Computed values

With r²SCAN with HSE06 band edges, we obtain for the La<sub>Y</sub> defect in monoclinic LaO<sub>12</sub>Y<sub>7</sub> in C2/c, #15 (site 8f at 0.22 0.25 0.72) an acceptor level (0/−) above E<sub>v</sub> of 5.10 eV and an acceptor level (0/−) below E<sub>c</sub> of 0.47 eV. With DFT-r2SCAN, we obtain for the rhombohedral CuS<sub>4</sub>Ti<sub>2</sub>(0001) surface (terminated by a half layer of Ti, with Cu and 4 S beneath) a mean in-plane tensile surface stress of -1.1 N/m. Calculations on a (001) slab of Han purple (BaCuO<sub>6</sub>Si<sub>2</sub>) in I4/mmm, #139 (terminated by a half layer of Ba, with CuO<sub>4</sub> beneath, from the bulk band edges) with DFT-HSE06 yield an electron affinity (EA) of 0.35 eV. With PBE0, we obtain for the V<sub>O</sub>-V<sub>La</sub> associate in A-type La<sub>2</sub>O<sub>3</sub> (remark: the host may rearrange around v_La–v_O(+1); the host may rearrange around v_La(-1)) an association energy ((V<sub>La</sub>–V<sub>O</sub>)<sup>•</sup> formed from V<sub>La</sub>′ + V<sub>O</sub><sup>••</sup>, > 0 is attractive) of 1.02 eV. With r²SCAN+rVV10 with HSE06 band edges, we obtain for the V<sub>Sb</sub> defect in triclinic PS<sub>4</sub>Sb in P-1, #2 (site 2i at 0.09 0.5 0.32, in the growth that favours it most) a formation energy at the VBM for charge state +1 of 0.29 eV, a formation energy at the VBM for charge state 0 of 1.32 eV, a formation energy at the VBM for charge state -1 of 1.94 eV and a formation energy at the VBM for charge state -3 of 5.52 eV. With DFT-r2SCAN, we obtain for the S<sub>N</sub>-Mg<sub>Al</sub> associate in wurtzite AlN (remark: at or just beyond a band edge in HSE06) an acceptor level (0/−) above E<sub>v</sub> of 5.07 eV. Calculations on the monoclinic Ge<sub>4</sub>IrRh<sub>3</sub>(001) surface in Pm, #6 (Ge-terminated, with Rh, Rh, Ge, Ge and Ir beneath) with DFT-r2SCAN yield a work function Φ of 4.55 eV. Calculations on the V<sub>O</sub> defect in monoclinic Nb<sub>2</sub>O<sub>7</sub>Ti in Cm, #8 (site 2a at 0.54 0 0.55) with DFT-HSE06 (remark: further charges may be stable; By its imaginary polar vibration the perfect crystal would distort at 0 K, and these numbers are for the undistorted form) yield a double donor level (2+/+) above E<sub>v</sub> of 3.54 eV and a double donor level (2+/+) below E<sub>c</sub> of 0.00 eV.